First-principles data

compound & symmetry & case & method & maximum first-shell Pt–neighbour separation r$_{max}$ [Å] & ε$_{zz}$ (z normal to the (001) plane) [%] \\
\hline
AgPtCa$_{4}$ & C2/c & +0.8% biaxial strain in the (001) plane & r2SCAN meta-GGA & 3.355 & -0.496 \\